Formula  Symmetry  Theory  g(E_F) [per eV per atom]
Y2FeIr3  R-3m  DFT-r2SCAN  0.49
La8Ru2C  C2/m  DFT-r2SCAN  0.93
CaO6RuSr2  P2_1/c  DFT-r2SCAN  0.47
Ca2Co7P4  Pmn21  DFT-r2SCAN  0.51
Cu4Pr3Sn4  Immm  DFT-r2SCAN  0.21
CoMnTi2  P4/mmm  DFT-r2SCAN  0.41
Co2Fe  I4/mmm  DFT-r2SCAN  0.62
CoNi2Pt6  Fmmm  DFT-r2SCAN  0.77